Simulation summary

formula  space group  case  method  remark  result
Ge (germanium)  Fd-3m, No. 227  recoiling Ge atom, single 17.2 eV recoil along [-1 -0.52 -0.09] in a 144-atom cell at 0 K, 4-fold Ge coordination, launched 43° from the vector to a bonded neighbour, initial line of flight passing 1.2 Å from the Ge atom 3.8 Å ahead  r2SCAN molecular dynamics  -  primary knock-on atom (PKA) kinetic energy Ek at a simulation time of 6.33 fs 16.20 eV; primary knock-on atom (PKA) kinetic energy Ek at a simulation time of 8.05 fs 15.62 eV; primary knock-on atom (PKA) kinetic energy Ek at a simulation time of 11.58 fs 14.19 eV; primary knock-on atom (PKA) kinetic energy Ek at a simulation time of 19.24 fs 11.37 eV; primary knock-on atom (PKA) kinetic energy Ek at a simulation time of 27.63 fs 10.16 eV; primary knock-on atom (PKA) kinetic energy Ek at a simulation time of 41.17 fs 7.90 eV
PH3 adsorbed on fluorinated rutile SnO2(110), with 4.7 terminal F and 4.7 bridging F per nm²  -  coverage 0.78 per nm², intact  HSE06-D3//r2SCAN+rVV10  not checked against measurements; depends on the slab's thickness; at best metastable, as a reacted form is lower in r2SCAN+rVV10  adsorption energy (negative if bound) -0.39 eV
polar orthorhombic (Pca21) ZrO2 with Gd on 12.5% of the cation sites and Nb on 12.5% of the cation sites  -  stress-free, one quasi-random Zr24Gd4Nb4O64 cell, uniform polarization reversal with oxygen crossing the cation planes, through Pbcm  r2SCAN meta-GGA  not checked against measurements  ferroelectric switching barrier 120.8 meV per formula unit; energy of the polarization-reversed state with respect to the starting state, for a fixed dopant arrangement 1.1 meV per formula unit; Psp (half the switching charge along c) 69.6 μC/cm2
gaseous WCp(NO)⁻  -  quartet, anion of: (cyclopentadienyl)(nitrosyl)tungsten  ωB97M-V//ωB97X-D3(BJ)  -  electronic energy of the doublet relative to the quartet 0.29 eV
β-silicon nitride  -  vanadium-for-Si substitution  HSE06 hybrid DFT  this method missed its lab check on levels  no-phonon line energy for electron trapping by the defect in charge state 0 3.07 eV; relaxation energy E_rel (electron capture, initial charge 0) 0.84 eV; avg. phonon energy (e⁻ capture at q = 0) 114 meV; Huang–Rhys factor (lower bound) for electron capture in the 0 charge state 7.3; configuration-coordinate crossing-point barrier for electron capture by the 0 charge state 1.49 eV; emission maximum assuming radiative electron capture by a center of charge 0 2.23 eV
dried amorphous SiO2, with strained, exposed Si and 1.4 free OH per nm²  -  C atom (bonded to 3 H and C; one of 2 alike) of intact adsorbed AlMe2(OiPr), coverage 0.69 per nm²  HSE06 ΔSCF on r2SCAN+rVV10 geometries  its lab check passed, but had no case like this; one small patch, and a learned potential made the glass; the surface is metastable, as it has a lower form; at best metastable, as a reacted form is lower  C 1s BE (vs. E_vac of the adsorbate-free surface, one-point calibration to experiment) 290.92 eV
CH3C(O)CC(CH2)O adsorbed on Ir(211)  -  -  optB88-vdW//rev-vdW-DF2  the same calculation in rev-vdW-DF2 missed its lab check  E_form (ref. CH4(g), H2O(g), H2(g)) 4.17 eV
gas-phase dissociation Mo(PhEt)(CO)2⁻ → Mo(CO)2⁻ + PhEt  -  PhEt: ethylbenzene  ωB97M-V//ωB97X-D3(BJ)  not checked against measurements  reaction energy for dissociation at 0 K 3.01 eV
bis(hexafluoroacetylacetonato)copper adsorbed on bare Cu(111)  -  intact molecule, surface coverage 0.67 nm^-2  r2SCAN+rVV10  partly dissociated, with a bond stretched by over 18%  net Bader charge of the adsorbate -1.02 e; change in surface work function due to the adsorbate 0.09 eV; absolute Hirshfeld spin moment of the adsorbate 0.00 Bohr magnetons
hydroxyl-covered monoclinic HfO2(-111) with OH densities of 2.3 nm⁻² (terminal) and 2.3 nm⁻² (bridging)  -  Al atom (bonded to 3 Cl, and to 2 O of the surface) of intact adsorbed AlCl3, θ = 0.76 nm⁻²  r2SCAN ΔSCF on r2SCAN+rVV10 geometries  not checked against measurements  shift in Al 2p3/2 core ionisation energy relative to aluminum attached to 3 Cl in AlCl3 gas -3.03 eV; Al 2p3/2 initial-state shift vs. Al bound to 3 Cl in AlCl3(g) -1.71 eV; screening contribution to the Al 2p3/2 binding energy shift with respect to Al bound to 3 Cl atoms in gaseous AlCl3 -1.32 eV
clean Ge(001)-2×1 whose outermost atomic layer is Si  -  reaction SiH2Cl2(g) → SiHCl2* + H* (dissociative adsorption) at the two atoms of one dimer (bare Si and bare Si), lateral cell area of 2.56 nm²  RPBE//r2SCAN+rVV10  r2SCAN+rVV10 missed its lab check on barriers  activation barrier relative to the adsorbed state -0.03 eV; relative energy of the transition state (zero = separated reactants) 0.36 eV; reverse activation energy 1.97 eV; overall activation energy, largest rise from any state to a later one 0.39 eV
gaseous Cu2(C9H19N2O)2 in the saturated vapor over solid Cu2(C9H19N2O)2 (C9H19N2O has SMILES CCOC(=NC(C)C)[N-]C(C)C)  -  molecular crystal in the P21/c structure, primitive cell of 2 formula units  rev-vdW-DF2  this method missed its lab check on differences between like compounds; melting and decomposition are ignored; this method overstates metal-organics' vapor pressures, on average over tenfold; a very soft mode may overstate the entropy and pressure; this functional's sublimation energies depend on the pseudopotentials  mole fraction at the temperature giving a vapor pressure of 1 Torr 1
amorphous In-Ga-Zn oxide (In:Ga:Zn = 4:1:1)  -  O atom (bonded to 3 In; 1.64 Å from the defect) at interstitial H (charge +1; as a hydroxyl; nearest metals Zn at 2.4 Å, In at 2.5 Å, In at 2.6 Å, In at 2.7 Å and In at 2.7 Å)  r2SCAN meta-GGA  not checked against measurements; a learned potential made the glass; without the cell's charged background, about 0.2 eV higher per unit of positive charge; with the core hole its sign may differ  initial-state contribution to the O 1s binding energy shift from the average over O atoms in the defect-free film -0.51 eV; initial-state O 1s core-level binding energy shift relative to the same atom in the defect-free structure 0.28 eV
substitutional Ge_(1−x)Bi_x (Fd-3m, x = 3.12%, [Bi] = 1.4×10²¹ cm⁻³)  -  neutral dopants arranged periodically, fixed undoped r2SCAN cell, without spin-orbit interaction, Ec evaluated at L  TASK on r2SCAN geometries  the same calculation in HSE06 missed its lab check  shift of the absorption onset to higher energy on filling the rigid bands of the undoped host with as many electrons 0.694 eV; electron effective mass from the plasma frequency (undoped host, rigid bands, same n) 0.194 m0; unscreened ħω_p (undoped host, rigid bands, same electron concentration) 3.11 eV
reaction of MoO2F2 with HI to form MoO2FI and HF in the gas phase  -  -  ωB97X-D3(BJ)  -  change in entropy from reactants to products at 298 K and 1 bar 3.5 J/(mol K); zero-point vibrational energy contribution to the heat of reaction 6.2 kJ/mol
the gas-phase reaction Ir(dmap)3 + H2O → Ir(OH)(dmap)2 + Hdmap  -  dmap: 1-dimethylamino-2-propoxo  ωB97M(2)//PBE0-D3(BJ)  not checked against measurements  reaction enthalpy change, ΔH_rxn (298 K) 64.9 kJ/mol
cobalt cluster (n = 2) on a bare TaN(100) substrate in the distorted cubic phase  -  lowest-lying isomer found, unreacted with the support  r2SCAN+rVV10  this method missed its lab check; the slab's magnetism may be an artefact; a soft, vacancy-free slab, unlike the real crystal  average adatom–adatom binding energy per atom of the cluster, isolated-adatom reference (positive = attractive) 0.48 eV; E_(N−1) + E1 − EN (adsorbed clusters and isolated adatom) 0.96 eV; average binding energy per atom of the supported cluster, free-atom reference (positive = bound) 3.35 eV
PtSi (platinum silicide)  Pnma, No. 62  (111) surface plane, outer planes as cut: Si/Pt/Pt/Si at depths of 0.0/0.8/1.1/1.9 Å, axes: 5.7 × 3.6 × 6.0 Å  rev-vdW-DF2  not checked against measurements; the surface reconstructs far from this termination  surface energy γ 1.6 J/m2
Pd_3 cluster on TiN(111) with NH at 100% of the next-layer N sites  -  lowest-lying isomer found, unreacted with the support  r2SCAN+rVV10  this method missed its lab check; an idealized termination  average adatom–adatom binding energy per atom of the cluster, isolated-adatom reference (positive = attractive) 0.64 eV; E_(N−1) + E1 − EN (adsorbed clusters and isolated adatom) 1.39 eV; average binding energy per atom of the supported cluster, free-atom reference (positive = bound) 2.14 eV
low-density a-InGaZnO4 (ρ = 5.53 g/cm³)  -  O atom (bonded to 1 In and 2 Ga; 3.30 Å from the defect) at interstitial H (charge +1; as a hydroxyl; nearest metals Zn at 2.4 Å, Zn at 2.4 Å, Zn at 2.4 Å, Ga at 2.4 Å and In at 2.7 Å)  r2SCAN meta-GGA  such values missed their lab check; a learned potential made the glass  electric quadrupole coupling constant C_Q of the O-17 nucleus 5.33 MHz; EFG asymmetry parameter η 0.59
a-Ta2O5 (4.7 OH/nm²)  -  reaction O-[C3H9Si]* + Hf(NMe2)4 → O-Hf(NMe2)3* + [C3H9Si]NMe2 (Hf(NMe2)4 = tetrakis(dimethylamido)hafnium) at a full inhibitor layer of (dimethylamino)trimethylsilane (bound by SiMe3(NMe2) + H* → SiC3H9* + C2H7N; 3.9 per nm²), slab cell with a surface area of 1.27 nm²  r2SCAN+rVV10  not checked against measurements; from a constrained structure, not a true saddle; one patch of a glass that a learned potential made; the slab has a lower form  ΔETS (vs. separated reactants) 2.40 eV; activation energy from the adsorbed state 3.09 eV
MoP (molybdenum phosphide)  P-6m2, No. 187  free-standing 1.75 nm thick (0001) film, 11-atomic-layer slab, P termination on both surfaces, 300 K, current ∥ [1-100]  r2SCAN meta-GGA  not checked against measurements  ballistic conductance per unit width for a Fermi level shift of -0.2 eV 8.79 G₀/nm; ballistic conductance per unit width for a Fermi level shift of -0.1 eV 9.38 G₀/nm; ballistic conductance per unit width for a Fermi level shift of +0.1 eV 13.7 G₀/nm; ballistic conductance per unit width for a Fermi level shift of +0.2 eV 13.5 G₀/nm
amorphous In-Ga-Zn oxide (In:Ga:Zn = 4:2:3)  -  Zn atom (bonded to 4 O at 1.87 to 2.29 Å), defect-free, quenched sample 5  LAK on r2SCAN geometries  such values missed their lab check; a learned potential made the glass  ⁶⁷Zn quadrupolar coupling constant C_Q -36.0 MHz
a regular Si-Si bond near the interface of SiO2 on Si(001) under 1.5% biaxial tension  -  1.5 Å into the Si from interface 1, at a site bonded to 1 O + 3 Si, Fermi level at the VBM of Si  HISS  one site in one model; not checked against measurements  formation energy of the +2 charge state from the as-built neutral site 1.64 eV; formation energy of the 0 charge state from the as-built neutral site 0.00 eV